First-principles data

HSE06 ΔSCF on r2SCAN+rVV10 geometries gives a surface Ga atom (bonded to 3 O, and to N of the adsorbate; 0.2 Å below the adsorbate-free surface's top heavy atom; one of 3 alike) beside intact adsorbed Hf(NMe2)4 on bare β-Ga2O3 (010) surface (at a coverage of 0.73/nm²) (remark: its lab check passed, but had no case like this; the surface is metastable, as it has a lower form; partly dissociated, with a bond stretched by over 18%; a bond of the surface opens) a binding energy offset of the gallium 2p3/2 photoemission peak from the substrate's own peak of -0.16 eV.